First-principles data

Formula	System	Functional	Remark	Result
near-interface trivalent carbon defect (C in place of a top-layer Si, bound to three C) in model 4 of the polar-face SiO₂/4H-SiC stack	0.9 Å into the 4H-SiC from interface 1, the Si face, (0001), of 4H-SiC against SiO2, total charge 0, reaction: C• + H2 → C-H + H	r²SCAN+rVV10	one path at one site in one model; the same calculation in HSE06 missed its lab check	forward barrier height 0.55 eV; reverse activation energy 0.11 eV; reaction energy 0.44 eV
O vacancy in the vicinity of the a-InGaZnO₄/a-SiO₂ interface (model no. 2)	1.8 Å into the amorphous SiO2 from interface 1, total charge 0, reaction: Si-Si + H2O → Si-OH + H-Si	r²SCAN+rVV10	one path at one site in one model; the bonds that change differ from those named; may include a change elsewhere in the stack; more than one step, with one saddle converged; not checked against measurements	forward barrier height 0.38 eV; reverse activation energy 2.66 eV
V_O near the SiO₂/Si(001) interface	0.0 Å into the Si from interface 1, total charge 0, reaction: Si-Si + HF → Si-F + H-Si	RPBE	one path at one site in one model; an end point may not be fully relaxed; more than one step, with one saddle converged; the path dips below its start; the reactants have a lower arrangement; not checked against measurements	forward barrier height 1.48 eV